Computed values

binary-encounter-Bethe (BEB) theory on Hartree-Fock orbitals with an ωB97M-V threshold gives gaseous GaMe2(SiMe3) (name: dimethyl(trimethylsilyl)gallium) (remark: not checked against measurements) a total electron-impact ionization cross section Q_ion(70 eV) of 21.4 Å², a total electron-impact ionization cross section Q_ion(100 eV) of 20.6 Å², a total electron-impact ionization cross section Q_ion(200 eV) of 16.1 Å², a total electron-impact ionization cross section Q_ion(500 eV) of 9.48 Å² and a total electron-impact ionization cross section Q_ion(1000 eV) of 5.79 Å².

RPBE predicts that WSi2 (C11b), (114)[1-10] symmetric tilt grain boundary (remark: not checked against measurements) has a grain boundary energy of 1.825 J/m2.

PBEsol + Boltzmann transport with a constant mean free path predicts that Hf2In5 (P4/mbm, tetragonal) (r2SCAN-relaxed structure) (remark: the same calculation in r2SCAN missed its lab check; so anisotropic that a polycrystal's value can lie far from the mean) has an apparent carrier concentration from the magnitude of the mean Hall coefficient at 295 K of 0.836 ×10²² cm⁻³ and a Hall mobility μ_H at 295 K per nanometer of mean free path of 3.47 cm²/(V s).

HSE06 at r2SCAN's lattice predicts that S on O's site next to interstitial H in wurtzite ZnO (P63mc) (charge +1, Cs symmetry) (remark: further local modes may be missing) has a length of the defect's H-O bond of 0.970 Å.

r2SCAN + a Boltzmann size-effect model predicts that tetragonal yttrium dicarbide ((001)-oriented single crystal, current direction [100], completely diffuse boundary scattering at the surfaces) (remark: not checked against measurements; its bulk resistivity comes from a calculation that missed its lab check) has an electrical resistivity as a 5 nm thin film at 295 K of 30.4 μΩ·cm, an electrical resistivity as a 10 nm thin film at 295 K of 24.0 μΩ·cm and an electrical resistivity as a 20 nm thin film at 295 K of 20.6 μΩ·cm.

PBEsol on HSE06 geometries predicts that the Fe_i–H_i pair in diamond cubic silicon (charge 0, spin 3/2, about Cs symmetry, nucleus: Si with 4 Si at 2.34 to 2.35 Å, 4.83 Å from the atom with the most spin) has a site spin magnetisation (Voronoi-cell integration) of 0.038 electrons.

LC-ωPBE-D3(BJ)/SMD//B3LYP-D4 gives the aqueous cleavage of the Si-N bond of SiF3-NH2 (a cluster model of silicon nitride) by F⁻ (3 further explicit waters, etchant at 1 mol/L, associative path) (remark: this method missed its lab check; the change with temperature is unreliable; rough, as its top isn't a saddle; ωB97M-V's Si-N barriers are far below those from measured etch rates) a common logarithm of the transition-state theory (TST) rate per bond per second in 1 molar etchant at 80 °C of 4.9.

rev-vdW-DF2 predicts that the elementary step SiCl* + H* → HCl* + Si* on Mo3Si(110) with Si termination (remark: not checked against measurements) has a reaction energy for separately adsorbed reactants and products of 0.73 eV.